Simulation summary

Task: estimate the LAK ΔSCF on r²SCAN geometries result for an In atom (with a share of the trapped electrons; neighbours O at 2.14, 2.15 and 2.35 Å; nearest metal Zn at 2.71 Å; 3.26 Å from the defect) at interstitial H (charge -1; as a hydroxyl; nearest metals Ga at 2.3 Å, Zn at 2.4 Å, In at 2.9 Å, Zn at 3.1 Å and In at 3.3 Å) in amorphous multicomponent oxide with In, Ga and Zn cations in a mole ratio of 2:1:2 (remark: not checked against measurements; a learned potential made the glass; the structure isn't a minimum in HSE06; metals trap two of the electrons, and in HSE06 such forms are almost never as stable as charge +1; includes a lasting rearrangement of the glass; without the cell's charged background, about 0.2 eV higher per unit of positive charge).
Answer: ΔBE(In 3d) relative to the In mean in the defect-free film -0.34 eV

Task: estimate the LAK ΔSCF on r²SCAN geometries result for an In atom (neighbours O at 2.09, 2.13, 2.22, 2.26 and 2.33 Å; H at 1.92 Å; nearest metal Zn at 2.92 Å; 1.92 Å from the defect) at interstitial H (charge -1; as H on metal; nearest metals In at 1.9 Å, In at 2.0 Å, In at 3.0 Å, Zn at 3.5 Å and Zn at 3.6 Å) in amorphous multicomponent oxide with In, Ga and Zn cations in a mole ratio of 2:1:3 (remark: not checked against measurements; a learned potential made the glass; usually not the lowest form at this charge; includes a lasting rearrangement of the glass; without the cell's charged background, about 0.2 eV higher per unit of positive charge).
Answer: ΔBE(In 3d) relative to the In mean in the defect-free film -0.19 eV